First-principles data

Calculations on a Br atom (bonded to Ti, and to 3 Rh of the surface) of intact adsorbed TiBr4 on bare Rh(111) (coverage 1.01 per nm²) with RPBE ΔSCF on r²SCAN+rVV10 geometries (remark: not checked against measurements; partly dissociated, with a bond stretched by over 18%) yield a ΔBE(Br 3d5/2) vs. Br bonded to Ti in TiBr4(g) (adsorbate-free surface work function Φ added) of -1.94 eV.